## Mo<sub>2</sub>Ti<sub>2</sub>S<sub>5</sub>Te<sub>3</sub> (P3m1, No. 156)
r2SCAN+D3(BJ) results
density of states within about 0.4 eV of the Fermi level: 0.401 states/eV per atom

## TaNbPt2Pd8 (C2/m), +1.5% uniaxial strain along [100]
HSE06 hybrid DFT results
density of states within about 0.4 eV of the Fermi level: 0.414 states/eV per atom
energy relative to the unstrained cell: 2.016 meV/atom
uniaxial stress, positive in tension: 2.587 GPa

## SnIn<sub>5</sub>Ni<sub>6</sub> (R32, No. 155)
rMS-RPBEl results
density of states within about 0.4 eV of the Fermi level: 0.525 states/eV per atom

## PtAg<sub>5</sub> (Pmmm, No. 47)
vdW-DF-cx results
density of states within about 0.4 eV of the Fermi level: 0.315 states/eV per atom